DFT results

With dielectric-dependent range-separated hybrid r²SCAN, we obtain for F_S–V_S complex with both defects in the same S plane of free-standing monolayer 2H-WS2 a charge state with the lowest formation energy at midgap EF of 0.00 e, a q_max (stable charge states) of 1 e and a minimum stable defect charge q_min of -1 e.